| Formula | Symmetry | Case | Functional | Remark | Result |
|---|---|---|---|---|---|
| quartz (silica) | P3221, trigonal | hydrogen–hafnium defect pair (H_i–Hf_Si), charge -1, C1 symmetry, local vibrational mode: the 4th highest of 4, mostly of atoms other than the defect's H, in a phonon gap | DFT-r2SCAN | - | mode KE fraction on one nearby O 0.45; fraction of the mode's kinetic energy on a Si atom 1.77 Å from the defect's H atom 0.40 |
| diamond cubic silicon | Fd-3m, cubic | carbon–gold defect pair (C_i–Au_Si), charge -2, Cs symmetry, local vibrational mode: the highest of 2 | DFT-r2SCAN | - | fraction of the mode's kinetic energy localized on the defect's C atom 0.84; fraction of the mode's kinetic energy on a Si atom 1.81 Å from the defect's C atom 0.09; fraction of the mode's kinetic energy on a Si atom 1.82 Å from the defect's C atom 0.04; fraction of the mode's kinetic energy on a Si atom 1.85 Å from the defect's C atom 0.03; tilt of the defect C atom's oscillation direction away from ⟨111⟩ 15 deg |
| IGZO | P2/m, monoclinic | oxygen–oxygen defect pair (O_i–O_i), Ga and Zn ordered in rows, charge -2, C1 symmetry, local vibrational mode: the highest of 2, mainly a stretch of O-O | DFT-r2SCAN | the structure may be metastable in r2SCAN; may depend on the cell's size and k-points | fractional contribution to the mode's kinetic energy from the defect's oxygen atom nearest to oxygen 0.51; modal KE fraction (O neighbor, 1.50 Å from defect O) 0.48 |
| zinc-blende Si0.5Ge0.5 | - | hydrogen–vacancy defect pair (H_i–Va_Si), an ordered alloy, charge 0, Cs symmetry, local vibrational mode: the 2nd highest of 3, a bend or wag of H across its bond to Ge | DFT-r2SCAN | - | fraction of the mode's kinetic energy localized on the defect's H atom 0.92; tilt of the defect H atom's oscillation direction away from ⟨110⟩ 14 deg |